Computed values

compound  functional  remark  φBn [eV]  φBp [eV]
cubic Ca (100) on top of B1 MgO (100), lattice match 2  r2SCAN+rVV10 with HSE06 band edges  this method failed a lab check: a barrier's change between two metals on one substrate  1.98  4.71
Fm-3m Au(111) on Fmmm Rb2P3(111)  r2SCAN+rVV10 with HSE06 band edges  this method failed a lab check: a barrier's change between two metals on one substrate  1.16  0.201
ML WS2 contacted by Co (0001)  r2SCAN+rVV10 with HSE06 band edges  this method failed a lab check: a barrier's change between two contacts, against spectra  0.737  1.33
body-centered cubic W (110) on top of pyrochlore Gd2Sn2O7 (110)  r2SCAN+rVV10 with HSE06 band edges  this method failed a lab check: a barrier's change between two metals on one substrate; 4f levels left out  0.674  3.88